DFT results

At the r2SCAN+rVV10 level, the Ruddlesden–Popper (RP) compound Ca3Hf2O7 ((001) film at +2% biaxial strain, space group Cmc21, the ideal Ruddlesden-Popper cell's axes a ≤ b) (remark: this method missed its lab check; r2SCAN+rVV10 missed a lab check of how strain shifts anatase's soft mode) shows a soft-mode frequency along the a axis of 210 cm⁻¹, a soft phonon frequency for polarization along b of 210 cm⁻¹, a soft TO mode frequency for E ∥ c of 128 cm⁻¹, a proportion of the ionic dielectric response along a arising from the soft phonon of 0.20, a relative contribution of the soft mode to the lattice dielectric constant along b of 0.20 and a relative weight of the soft mode in the phonon part of the permittivity (E ∥ c) of 0.12.
At the scalar-relativistic PBE0 level, a two-atom system of uncharged Co and Sb in free space (lowest state identified, atoms colliding head-on, vs. initial relative kinetic energy) (remark: not checked against measurements) shows a classical turning point at 1000 eV of 0.619 angstrom and a classical turning point at 3000 eV of 0.4458 angstrom.